Calculated properties

formula  space group  system  functional  result
K2HfCl2I4  C2/m  +2.4% uniaxial strain along [001]  SevenNet-0 (machine-learned potential)  mean atomic volume 40.1 Å^3/atom
MgTi2Pt3  P4/mmm  -  GGA-PBEsol  mean atomic volume 15.1 Å^3/atom
LuMo2Si2  I4/mmm  -  HSE  density of states N(E) averaged over approximately EF ± 0.2 eV 0.555 states/eV per atom
Al4Zn2PdNiEu2  Amm2  -  PBEsol+U  density of states N(E) averaged over approximately EF ± 0.4 eV 0.613 states/eV per atom; spin polarisation near the Fermi level 7.70 %; maximum atom-resolved spin moment 6.701 Bohr magnetons